Calculated properties

compound; symmetry; functional; minimum atomic pair distance r_min [Å]
Co2AlBi; P21; DFT-PBE; 2.405
BaSnO2; #14; DFT-PBEsol; 2.059
W2Mo5; #12; DFT-PBEsol; 2.710
ZrTiO4; P2/c; DFT-PBE; 1.932
OsRuAs4; #10; DFT-PBE; 2.463
Ni2GeSi; P21/m; DFT-PBEsol; 2.262
ordered GeS0.5Te0.5; #8; DFT-PBE; 2.499
InGaAs2; Cm; DFT-PBEsol; 2.459
Ni3Sn4; #12; DFT-r2SCAN; 2.535
Cd5HgS6; #8; DFT-r2SCAN; 2.546
Nb3Mo4; #12; DFT-PBEsol; 2.705
zinc metasilicate; #12; DFT-PBEsol; 1.659